Calculated properties

At the DFT (r2SCAN) level, Ir2AgB2 (space group I4/mmm) shows a NN B–B separation of 2.07 Å, an Ir–B nearest-neighbor distance of 2.11 Å and an Ir–Ag nearest-neighbor distance of 2.88 Å.
According to DFT (r2SCAN), V$_{2}$FeNi$_{6}$ (space group C2/m) has a V–Ni nearest-neighbor distance of 2.46 Å, a NN Ni–Ni separation of 2.47 Å and a V–Fe nearest-neighbor distance of 2.47 Å.
According to DFT (r2SCAN), MgIn$_{5}$ (space group P4/mmm) has a Mg–In nearest-neighbor distance of 3.16 Å and a NN In–In separation of 3.26 Å.
At the DFT (r2SCAN) level, CaZr$_{2}$S$_{4}$ (space group Cmcm) shows a Zr–S nearest-neighbor distance of 2.54 Å and a Ca–S nearest-neighbor distance of 2.79 Å.
At the DFT (r2SCAN) level, Ba2Au3Bi (space group Fmmm) shows a NN Au–Au separation of 2.77 Å, an Au–Bi nearest-neighbor distance of 2.88 Å, a Ba–Au nearest-neighbor distance of 3.48 Å and a Ba–Bi nearest-neighbor distance of 3.62 Å.
According to DFT (r2SCAN), Sr$_{2}$Pd$_{3}$AuSb$_{4}$ (space group P-4m2) has a Pd–Sb nearest-neighbor distance of 2.63 Å, an Au–Sb nearest-neighbor distance of 2.76 Å and a Sr–Sb nearest-neighbor distance of 3.53 Å.
According to DFT (r2SCAN), K₃Tb₂ErO₆ (space group C2/m) has an Er–O nearest-neighbor distance of 2.28 Å, a Tb–O nearest-neighbor distance of 2.32 Å and a K–O nearest-neighbor distance of 2.77 Å.
At the r2SCAN+rVV10 level, Na₅CeSe₄ (space group Immm) shows a Na–Se nearest-neighbor distance of 2.80 Å and a Ce–Se nearest-neighbor distance of 2.99 Å.
According to DFT (r2SCAN), Ti$_{5}$TaSn$_{2}$ (space group P-4m2) has a Ti–Ta nearest-neighbor distance of 2.62 Å, a NN Ti–Ti separation of 2.62 Å and a Ti–Sn nearest-neighbor distance of 2.91 Å.
According to DFT (r2SCAN), Gd$_{3}$O$_{4}$Cl (space group Cmcm) has a Gd–O nearest-neighbor distance of 2.18 Å and a Gd–Cl nearest-neighbor distance of 3.15 Å.
At the DFT (r2SCAN) level, Na$_{4}$Ce$_{3}$InS$_{8}$ (space group R-3m) shows an In–S nearest-neighbor distance of 2.73 Å, a Ce–S nearest-neighbor distance of 2.83 Å and a Na–S nearest-neighbor distance of 2.92 Å.
According to DFT (r2SCAN), Mg2Rh2Zn (space group P4/mbm) has a Rh–Zn nearest-neighbor distance of 2.50 Å and a Mg–Rh nearest-neighbor distance of 2.62 Å.
According to DFT (r2SCAN), Ca$_{4}$Al (space group Ibam) has a Ca–Al nearest-neighbor distance of 3.20 Å.
At the DFT (r2SCAN) level, Sr$_{2}$PbSnO$_{6}$ (space group P2$_{1}$/c) shows a Sn–O nearest-neighbor distance of 2.07 Å, a Pb–O nearest-neighbor distance of 2.17 Å and a Sr–O nearest-neighbor distance of 2.50 Å.
At the DFT (r2SCAN) level, AcRh(BO3)2 (space group R-3) shows a B–O nearest-neighbor distance of 1.38 Å, a Rh–O nearest-neighbor distance of 2.04 Å and an Ac–O nearest-neighbor distance of 2.54 Å.
At the r2SCAN+rVV10 level, C$_{15}$H$_{14}$FNO$_{4}$ (space group Pc) shows a C–H nearest-neighbor distance of 1.08 Å, a C–O nearest-neighbor distance of 1.21 Å, a C–N nearest-neighbor distance of 1.38 Å, a NN C–C separation of 1.39 Å and a C–F nearest-neighbor distance of 1.39 Å.
According to DFT (r2SCAN), SrCoNiAs$_{2}$ (space group I-4m2) has a Co–As nearest-neighbor distance of 2.34 Å, a Ni–As nearest-neighbor distance of 2.34 Å and a Sr–As nearest-neighbor distance of 3.26 Å.
According to DFT (r2SCAN), Na$_{3}$PuO$_{4}$ (space group Cmmm) has a Pu–O nearest-neighbor distance of 1.96 Å and a Na–O nearest-neighbor distance of 2.33 Å.
At the DFT (r2SCAN) level, Ir$_{3}$PdGa$_{4}$ (space group P4/mmm) shows an Ir–Ga nearest-neighbor distance of 2.63 Å and a Pd–Ga nearest-neighbor distance of 2.63 Å.
At the r2SCAN+rVV10 level, C$_{8}$H$_{6}$EuNO$_{8}$ (space group P-1) shows a H–O nearest-neighbor distance of 0.98 Å, a H–C nearest-neighbor distance of 1.08 Å, a C–O nearest-neighbor distance of 1.25 Å, a N–O nearest-neighbor distance of 1.32 Å, a NN C–C separation of 1.37 Å and a Eu–O nearest-neighbor distance of 2.32 Å.
According to DFT (r2SCAN), Ti$_{6}$PtBi$_{2}$ (space group P-62m) has a Ti–Pt nearest-neighbor distance of 2.55 Å and a Ti–Bi nearest-neighbor distance of 2.87 Å.
At the DFT (r2SCAN) level, U$_{2}$N$_{2}$S (space group P-3m1) shows a U–N nearest-neighbor distance of 2.27 Å and a U–S nearest-neighbor distance of 2.93 Å.
According to DFT (r2SCAN), BaLaGa$_{4}$ (space group Immm) has a NN Ga–Ga separation of 2.51 Å, a La–Ga nearest-neighbor distance of 3.38 Å and a Ba–Ga nearest-neighbor distance of 3.40 Å.
According to r2SCAN+rVV10, Fr2AuO2 (space group I4/mmm) has an Au–O nearest-neighbor distance of 1.92 Å and a Fr–O nearest-neighbor distance of 3.05 Å.
According to DFT (r2SCAN), BaNiPdAs$_{2}$ (space group I-4m2) has a Ni–As nearest-neighbor distance of 2.44 Å, a Pd–As nearest-neighbor distance of 2.44 Å and a Ba–As nearest-neighbor distance of 3.50 Å.
At the r2SCAN+rVV10 level, Fr3LaBr6 (space group P42/m) shows a La–Br nearest-neighbor distance of 2.92 Å and a Fr–Br nearest-neighbor distance of 3.63 Å.
According to DFT (r2SCAN), BaAgAu$_{4}$Sn$_{2}$ (space group R-3m) has an Au–Sn nearest-neighbor distance of 2.81 Å, an Ag–Au nearest-neighbor distance of 2.82 Å and a Ba–Au nearest-neighbor distance of 3.41 Å.
At the r2SCAN+rVV10 level, YAgBi$_{2}$ (space group P4/nmm) shows an Ag–Bi nearest-neighbor distance of 2.96 Å, a NN Bi–Bi separation of 3.15 Å and an Y–Bi nearest-neighbor distance of 3.24 Å.
At the r2SCAN+rVV10 level, Ba$_{6}$Si$_{2}$HBr$_{3}$ (space group C2/m) shows a Ba–Si nearest-neighbor distance of 3.20 Å, a Ba–H nearest-neighbor distance of 3.23 Å and a Ba–Br nearest-neighbor distance of 3.47 Å.
According to DFT (r2SCAN), ordered Ba$_{0.5}$Ca$_{1.5}$Au (space group C2/m) has a Ca–Au nearest-neighbor distance of 2.93 Å and a Ba–Au nearest-neighbor distance of 3.34 Å.
At the DFT (r2SCAN) level, SrCu$_{4}$Ga$_{2}$ (space group I4/mcm) shows a NN Cu–Cu separation of 2.42 Å, a Cu–Ga nearest-neighbor distance of 2.53 Å and a Sr–Cu nearest-neighbor distance of 3.09 Å.
At the r2SCAN+rVV10 level, ordered Ba$_{0.5}$Sr$_{0.25}$Ca$_{0.25}$Te (space group P2/m) shows a Ca–Te nearest-neighbor distance of 3.27 Å, a Sr–Te nearest-neighbor distance of 3.33 Å and a Ba–Te nearest-neighbor distance of 3.44 Å.